crystal & symmetry & case & theory & remark & result \\
\hline
ordered Mg0.25Zn0.75Se & P-43m, #215 & iridium substituting for zinc, chemically ordered alloy & HSE06 hybrid DFT & spin-orbit coupling matters here, and is left out; less sure for a partly filled d or f shell; a charge may not be stable; the host's gap may be too narrow & charge-state transition level (+2/+1) referenced to the VBM 0.26 eV; charge-state transition level (+2/+1) under the CBM 2.38 eV \\
F at an O vacancy near the interface of SiO2 with the polar faces of 4H-SiC & - & in a-SiO2 0.7 Å from interface 2, the C-face 4H-SiC(000-1)/a-SiO2 interface & HSE06 hybrid DFT & one site in one model; not checked against measurements & dissociation energy for release of a free F atom, defect charge q = +1 in both initial and final states 5.06 eV \\
zinc-blende BP & F-43m & Mo on B's site, neutral, 1 unpaired electron & r2SCAN meta-GGA & rough, as its electronic state depends on the k-points & distance of the molybdenum atom from its nominal lattice position 0.01 Å \\
zinc-blende Si0.5Ge0.5 & F-43m, #216 & cobalt substituting for silicon, an ordered alloy, charge -1, spin 1, about Cs symmetry, nucleus: Ge with 1 Co at 2.36 Å and 3 Si at 2.39 to 2.40 Å, 2.36 Å from the atom with the most spin & r²SCAN on HSE06 geometries & - & integrated spin magnetization in the atom's Voronoi volume 0.069 electrons \\
prereaction complex for the addition WOCl4(g) + HCOOH(g) → W(HCOO)(OH)Cl4(g) & - & singlet state & ωB97M-V//ωB97X-D3(BJ) & not checked against measurements & enthalpy relative to the separated reactants at 298 K -71.2 kJ mol⁻¹ \\
Si2Cl6* ⟶ SiCl2SiCl3* + Cl* on a 8.1 nm⁻² Cl-precovered, Si-terminated CoSi2(111) surface & - & A = 1.12 nm² & rev-vdW-DF2 & this method missed its lab check on clean surfaces' barriers; the saddle has no imaginary mode on a rigid slab; the surface itself rearranges; the layer rearranges into a higher form than its reference, and a lower one may exist; the saddle is mainly another motion than the bond's breaking & transition-state energy referenced to the vapour-phase reactant 3.41 eV; coverage-induced shift of the transition-state energy from its clean-surface value, both relative to the gas phase 3.05 eV \\
adsorbed Mo(CH2CHCH2)3(CH2CHCH) on Mo(110) with preadsorbed O at 9.1 atoms/nm² & - & A = 1.75 nm² & RPBE//rev-vdW-DF2 & the same calculation in rev-vdW-DF2 missed its lab check on clean surfaces & formation energy relative to Mo(s), CH4(g) and H2(g) 16.17 eV; ΔΔE_ads vs. clean surface (positive = weaker binding) 3.51 eV \\
V_O–H pair near the amorphous Al2O3/1L WSe2 heterointerface & - & in the amorphous Al2O3, 1.7 Å away from interface 1 & HISS & one site in one model; a lower structure may be missing; not checked against measurements & binding energy (positive if bound) relative to a free H atom, Fermi level at the VBM of monolayer WSe2 3.21 eV \\
non-crystalline SiCN hydrogenated to 21 at.% H (cell formula Si46N32C26H28) & - & reaction Si-H + HBr → Si-Br + H2 of one molecule with one Si-H bond, for one representative 1.5 Å bond, attacked Si with Si–H 1.50 Å and Si–C 1.82, 1.84 and 1.88 Å, leaving H bonded to 1 Si & rev-vdW-DF2 on r²SCAN+rVV10 geometries & not checked against measurements; the glass is a bond-switching model; other bonds change too; this glass's gap and easiest reactions may be those of defects & reactant complex energy with respect to the isolated molecule and the empty glass 0.92 eV \\
single magnesium adatom at a close-packed step of Nb(110) & - & - & DFT (PBEsol) & - & ΔE(terrace → step foot) -0.581 eV \\
zinc-blende GaAs & F-43m, #216 & complex formed by carbon substituting for arsenic and sulfur substituting for arsenic, defect charge of 0 & r2SCAN meta-GGA & such values missed their lab check, which had only other elements; one k-point can split like atoms by about 0.3 eV & ΔEB(Ga 2p) relative to the perfect crystal (initial state, mean of 2 atoms 6.4 Å from the defect centre) -0.13 eV \\
wurtzite AlN with Mg on 8.33% of the cation sites and Ge on 8.33% of the cation sites & - & stress-free, one quasi-random Al40Mg4Ge4N48 cell & r²SCAN+rVV10 & - & average AIM (Bader) charge of Ge 2.06 e \\
gas-phase reaction between Sc(N(CH3)2)3 and Al(CH3)3 that forms Sc(N(CH3)2)2(CH3) and Al(N(CH3)2)(CH3)2 & - & - & collision-limit rate theory on PW6B95-D3(BJ)//ωB97X-D3(BJ) & not checked against measurements; no saddle was found, and the real rate may be far lower; the pair may be trapped as a complex & log10 k∞ at 100 °C (upper limit, k∞ in cm³ molecule⁻¹ s⁻¹) -11.4; log10 k∞ at 200 °C (upper limit, k∞ in cm³ molecule⁻¹ s⁻¹) -10.8; log10 k∞ at 300 °C (upper limit, k∞ in cm³ molecule⁻¹ s⁻¹) -10.5; log10 k∞ at 400 °C (upper limit, k∞ in cm³ molecule⁻¹ s⁻¹) -10.2 \\
nickel at the coincidence-lattice interface of iridium (111) with the (0001) face of β-phase Si3N4 & - & areal solute density 1/1.60 nm⁻², commensurate 25:3 surface cells, θ = 30°, ε(Si3N4) = 3.2%, 3.2% & DFT (PBEsol) & the same calculation in r2SCAN missed its lab check; an idealized interface, with no sites tried inside the Si3N4; the fracture surfaces are metastable; includes a transfer of charge that parted faces wouldn't have & change in Griffith work of interfacial separation per solute atom (Rice-Wang, negative if embrittling), solute on the Si3N4 fracture surface 1.22 eV \\
Si (Fd-3m) with Zn on 0.781% of the Si sites (3.9×10²⁰ cm⁻³) & - & periodic array of neutral dopants, at the undoped r2SCAN lattice, no spin-orbit coupling & TASK on r²SCAN geometries & not checked against measurements; its carriers are neither clearly free nor bound & M_tot per dopant 0.17 Bohr magnetons; local spin moment m_Zn 0.02 Bohr magnetons; spin moment on the atoms adjacent to Zn 0.03 Bohr magnetons \\
(111) surface of MgO, hydroxylated with 13.1 bridging OH per nm² & - & band of the O-H stretch of weakly hydrogen-bonded OH bonded to Hf and three Mg (the higher in wavenumber of 2 such; one mode per cell) at the reacting site after the step O-H* + Hf(NMe2)4 → O-Hf(NMe2)3* + HNMe2, simulation cell of 0.9 nm² & r²SCAN+rVV10 & the product may have lower forms & mean bond length ⟨r⟩ of the stretching bonds 0.963 Å; longitudinal Cartesian force constant between the bonded atoms 48.4 eV/Å²; H···O hydrogen-bond length 2.50 Å \\
amorphous In-Ga-Zn oxide (In:Ga:Zn = 2:3:1) & - & O atom (bonded to 1 In, 2 Ga and 1 Zn; to 1 In and 2 Ga without the defect; 3.55 Å from the defect) at an O vacancy holding one H (charge +1; as H on metal; the missing O was bonded to 2 Ga and 1 Zn; nearest metals Ga at 1.7 Å, Zn at 2.2 Å, Ga at 2.2 Å, Zn at 2.8 Å and Ga at 3.2 Å) & r2SCAN meta-GGA & not checked against measurements; a learned potential made the glass; includes a lasting rearrangement of the glass; without the cell's charged background, about 0.2 eV higher per unit of positive charge; with the core hole its sign may differ & O 1s BE shift (initial state only) vs. mean O BE of the defect-free film 0.36 eV; initial-state O 1s core-level binding energy shift relative to the same atom in the defect-free structure 0.36 eV \\
Ru(0001)-(2×2) with 0.25 ML of O in hcp sites & - & C atom (bonded to O and Co, and to 3 Ru of the surface; one of 3 alike) of intact adsorbed Co(CO)3(NO), adsorbed at a surface density of 0.99 × 10¹⁴ per cm² & r²SCAN ΔSCF on r²SCAN+rVV10 geometries & its lab check passed, but had no case like this & C 1s binding energy (referenced to the Fermi level, calibrated to one measured line) 285.41 eV \\
*Al(CH3)2Cl decomposition to *Al(CH3)Cl + *CH3 over the Al-terminated (110) facet of Al3Ti already covered by 15.0 F adatoms per nm² & - & A = 1.4 nm² & harmonic transition-state theory on rev-vdW-DF2 & this method missed its lab check on clean surfaces' barriers; the layer has a lower arrangement that the search missed; the barrier may be too high, as the path starts above the reactants' lowest state; the surface itself rearranges; the layer rearranges into a higher form than its reference, and a lower one may exist; may include a further rebuilding of the surface; may be too fast, as any rise to the separated fragments isn't counted & log10 of the probability of reaction per impinging gas molecule at 300 °C, provided the layer does not block it -9.5 \\
isolated manganese adatom on an unsupported 2H-MoS2 monolayer & - & - & HSE06 hybrid DFT & such sites, shapes and spins missed their lab check & height of manganese above the surface atomic plane of the 2D layer (charge state +1) 1.85 Å; Mn Bader charge, charge state +1 0.87 e; distance from Mn to the nearest S atom, charge state q = 0 2.60 Å; height of manganese above the surface atomic plane of the 2D layer (charge state 0) 1.83 Å; Mn Bader charge, charge state 0 0.77 e \\
Bi3SbTe6 & R-3m, #166 & fluorine substituting for tellurium, ordered compound, not a random alloy, Wyckoff site 3a, 6 × Bi at d_avg = 3.26 Å & r²SCAN+rVV10 with HSE06 band edges & spin-orbit coupling matters here, and is left out; this method missed its lab check & charge-state transition level (+1/−1) referenced to the VBM 0.55 eV; charge-state transition level (+1/−1) under the CBM 0.15 eV \\
TiN(001)/monoclinic HfO2(010)/TiN(001) capacitor & - & N atom (bonded to 5 Ti at 2.10 to 2.18 Å and 1 Hf at 2.17 Å; 3.0 Å from the defect's centre; in the electrode's outer plane) at an N vacancy (in the electrode's outer plane) in a stack & r2SCAN meta-GGA & one small model of the interface; the stack has a lower, rebuilt form & N Bader charge (ground state) -1.91 e \\
a-Al2O3 between molybdenum (110) contacts & - & Al atom (bonded to 6 O at 1.85 to 2.09 Å; 3.0 Å into the amorphous Al2O3 from the electrode's outer plane) in a stack & LAK ΔSCF on r²SCAN geometries & atoms' shifts narrowly missed their lab check; one small model of the interface; the stack has a lower, rebuilt form; the oxide's binding energies are probably too high & Al 2p BE (vs. EF, calibrated to one measured line) 75.04 eV \\
amorphous indium zinc oxide with an atomic In:Zn ratio of 1:5 & - & Zn atom (bonded to 4 O; 2.62 Å from the defect) at interstitial H (charge +1; as a hydroxyl; nearest metals Zn at 2.4 Å, Zn at 2.5 Å, Zn at 2.5 Å, Zn at 2.6 Å and In at 2.7 Å) & HSE06 on r²SCAN geometries & such values missed their lab check; a learned potential made the glass & ⁶⁷Zn quadrupole coupling constant (C_Q) 30.8 MHz \\
2H-MoSe2 & P63/mmc, #194 & strontium substituting for molybdenum & DD-RSH-CAM & not converged with the cell's size & charge-state transition level (0/−1) referenced to the VBM 0.08 eV; charge-state transition level (0/−1) under the CBM 1.30 eV; charge-state transition level (−1/−2) referenced to the VBM 0.97 eV; charge-state transition level (−1/−2) under the CBM 0.42 eV \\
beta-Ga2O3 & - & complex formed by carbon substituting for oxygen and a missing oxygen atom, at O sites with 3 Ga neighbors (average 1.91 Å) and 4 Ga neighbors (average 2.01 Å), spin moment 1 μB in the -1 charge state and 0 μB in the -2 charge state, with the -2 charge state in a metastable structure & DD-r²SCAN & one charge is never the lowest (negative U) & charge-state transition level (−1/−2) referenced to the VBM 4.75 eV; charge-state transition level (−1/−2) under the CBM 0.79 eV \\
diamond cubic Si & - & substitutional sulfur atom, charge state q = 0 & PBEsol (partly with r²SCAN force constants) + T-matrix and Boltzmann transport & the same calculation in r2SCAN missed its lab check; rough, as it's largely extrapolated to long waves; rough, as its electronic state depends on the k-points; the force constants are rough; sensitive to a small gap between the defect's levels & phonon thermal conductivity at 300 K and a defect density of 1 × 10²¹ cm⁻³ 19.1 W/m·K \\
SiO2(101) (α-cristobalite, 4.9 single silanols/nm²) & - & band of the antisymmetric C-H stretch of CH3 bonded to Si (6 modes per cell) at the reacting site before the step O-SiMe3* + SiH(NMe2)3 → O-SiH(NMe2)2* + SiMe3(NMe2) (earlier: SiMe3(NMe2) binds at O-H and loses NMe2 as HNMe2), simulation cell of 1.6 nm² & r²SCAN+rVV10 & not checked against measurements & out-of-plane IR intensity per cell 17 km/mol \\
the reaction cyclo[CH(SiH2)CHCHCHCH]* → (Cp)* + SiH2* on Mo/Si-terminated tetragonal MoSi2(110) & - & - & rev-vdW-DF2 & - & breaking Si-C bond distance at the TS 2.54 Å; imaginary frequency of the transition state (magnitude, rigid slab) 93 cm⁻¹; net Bader charge of the adsorbate at the transition state -1.02 e; zero-point energy contribution to the forward activation barrier -0.05 eV \\
hydroxylated monoclinic HfO2(001) surface (7.6 bridging OH/nm²) & - & surface Hf atom (bonded to 5 O, and to F of the adsorbate; 1.3 Å below the adsorbate-free surface's top heavy atom) beside reacted NF3 (split into NO (with O from the slab, on O) and 3 × F (on Hf)), adsorbed at a surface density of 0.95 × 10¹⁴ per cm² & PBEsol ΔSCF on r²SCAN+rVV10 geometries & its lab check passed, but had no case like this; other products may be lower; less sure for a transition metal in a compound & Hf 4f7/2 CLS relative to the substrate component 0.04 eV \\
homogeneous gas reaction GeCl4 + GeH3 → GeCl3 + GeH3Cl (abstraction route) & - & - & ωB97X-D3(BJ) & - & molar activation entropy from infinitely separated reactants along the doublet reaction path at 1 bar and 298 K -118.2 J/(mol K); ZPE(TS) − ΣZPE(isolated reactants) for the doublet path 2.4 kJ mol⁻¹ \\
thermally activated ALD of Ir on the (211) face of iridium by dosing (EtCp)Ir(1,3-CHD) and then O2 & - & doses: 10 Pa for 2 s then 100 Pa for 10 s, with 5 s purges, chd: 1,3-cyclohexadiene & a mean-field microkinetic model on rev-vdW-DF2 (worse than guessing on published processes) & this model missed its lab check; every site acts as a step edge in the model; the precursor already loosens a ligand as it lands; the model has no sink for the precursor's carbon, so any that stays limits growth; crowding rests on a rough rule; etching; that may be false, as this functional puts deposition too far uphill; the outcome rests on a by-product's vapour pressure, which is very unsure; etching may be this functional's error & net growth per cycle (GPC) of Ir at 400 °C -6.6 atoms/nm² \\